LiRh2Mg (space group Fm-3m)
functional: optB86b-vdW
lowest optical phonon at the zone centre (negative if imaginary): 118.8 cm⁻¹

Al4HfTiO10 (space group Amm2)
functional: DFT-r2SCAN
lowest optical phonon at the zone centre (negative if imaginary): 104.2 cm⁻¹

orthorhombic GaAl2N3 (gallium aluminum nitride) (space group Immm), at 2 GPa
functional: DFT-PBEsol
lowest optical phonon at the zone centre (negative if imaginary): 196.0 cm⁻¹
mean lattice thermal conductivity at 300 K: 26.99 W/(m K)
mean lattice thermal conductivity at 300 K with a single isotope of each element: 27.18 W/(m K)

tetragonal HfTi2InC (hafnium titanium indium carbide) (space group P4/mmm)
functional: DFT-HSE06
lowest optical phonon at the zone centre (negative if imaginary): 122.2 cm⁻¹

rhombohedral BeZn4SSe4 (space group R3m)
functional: MACE-MPA-0 (machine-learned potential)
lowest optical phonon at the zone centre (negative if imaginary): 39.83 cm⁻¹

MgHfPd2 (space group P4/mmm)
functional: DFT-PBEsol
lowest optical phonon at the zone centre (negative if imaginary): 100.9 cm⁻¹

hexagonal Ca3As2P (space group P-62m), +0.75% uniaxial strain along [0001]
functional: SevenNet-0 (machine-learned potential)
lowest optical phonon at the zone centre (negative if imaginary): 72.35 cm⁻¹

rhombohedral RbScIn2Cl6 (rubidium scandium indium chloride) (space group R3)
functional: DFT-PBEsol
lowest optical phonon at the zone centre (negative if imaginary): 41.44 cm⁻¹
mean electronic relative permittivity: 3.619
long-wavelength refractive index (mean over directions): 1.902

monoclinic Sc6In3PN2 (space group C2/m)
functional: DFT-r2SCAN
lowest optical phonon at the zone centre (negative if imaginary): 79.69 cm⁻¹

tetragonal Li2TlAsO4 (space group I-42m)
functional: GAM
lowest optical phonon at the zone centre (negative if imaginary): 72.73 cm⁻¹
mean electronic relative permittivity: 3.718
long-wavelength refractive index (mean over directions): 1.928
birefringence (extraordinary less ordinary index): -0.025

BeCu2SnSeS3 (space group P1)
functional: DFT-r2SCAN
lowest optical phonon at the zone centre (negative if imaginary): 74.77 cm⁻¹

Ga2AlAsSb2 (space group P3m1), +2.25% uniaxial strain along [0001]
functional: DFT-PBEsol
lowest optical phonon at the zone centre (negative if imaginary): 44.23 cm⁻¹

tetragonal LiAgAl2S4 (lithium silver aluminum sulfide) (space group I-4)
functional: DFT-r2SCAN
lowest optical phonon at the zone centre (negative if imaginary): 68.53 cm⁻¹

CsKAgSb (space group P21/m), -3.6% biaxial strain in the (001) plane, other dimensions held
functional: DFT-HSE06
lowest optical phonon at the zone centre (negative if imaginary): 47.65 cm⁻¹

tetragonal Ni5SbTe2 (space group I4/mmm), at 4 GPa
functional: r2SCAN+rVV10
lowest optical phonon at the zone centre (negative if imaginary): 75.94 cm⁻¹

cubic NiCuTe (nickel copper telluride) (space group F-43m), -2% biaxial strain in the (001) plane
functional: HISS+SOC
lowest optical phonon at the zone centre (negative if imaginary): 114.2 cm⁻¹

tetragonal Zr-Pt-Cu compound ZrPt2Cu (space group I4/mmm), on the lattice of TiPt2Cu
functional: DFT-PBEsol
lowest optical phonon at the zone centre (negative if imaginary): 146.1 cm⁻¹

rhombohedral Sc2In2YN5 (scandium indium yttrium nitride) (space group R-3m)
functional: DFT-r2SCAN
lowest optical phonon at the zone centre (negative if imaginary): 82.76 cm⁻¹
mean lattice thermal conductivity at 300 K: 9.158 W/(m K)
lattice thermal conductivity across the c axis at 300 K: 10.13 W/(m K)
lattice thermal conductivity along the c axis at 300 K: 7.205 W/(m K)
mean lattice thermal conductivity at 300 K with a single isotope of each element: 9.164 W/(m K)

rhombohedral BaPbF6 (barium lead fluoride) (space group R-3m)
functional: WC
lowest optical phonon at the zone centre (negative if imaginary): -38.90 cm⁻¹

rhombohedral Ru-Pt compound Ru2Pt3 (space group R-3m), +2.4% biaxial strain in the (0001) plane, other dimensions held
functional: PET-OMat-S (machine-learned potential)
lowest optical phonon at the zone centre (negative if imaginary): 47.33 cm⁻¹

hexagonal Nb-Zn compound Nb5Zn (space group P-62m)
functional: PET-OMAD-S (machine-learned potential)
lowest optical phonon at the zone centre (negative if imaginary): -75.72 cm⁻¹

tetragonal BeCN2 (space group I-4m2), +2% uniaxial strain along [001], other dimensions held
functional: DFT-r2SCAN
lowest optical phonon at the zone centre (negative if imaginary): 360.3 cm⁻¹

A15 Cr3Si, -3.6% biaxial strain in the (110) plane, other dimensions held
functional: DFT-PBEsol
lowest optical phonon at the zone centre (negative if imaginary): 234.8 cm⁻¹

orthorhombic In2Ga3BP6 (space group Pmm2), on the lattice of In2Ga3BAs6
functional: DFT-r2SCAN
lowest optical phonon at the zone centre (negative if imaginary): 41.19 cm⁻¹